Computed values

AgHgSF (Pmma) by r2SCAN → mean Bader basin volume V_Bader of Ag 20.6 Å^3, mean Bader basin volume V_Bader of Hg 26.7 Å^3, mean Bader basin volume V_Bader of S 22.5 Å^3, mean Bader basin volume V_Bader of F 17.1 Å^3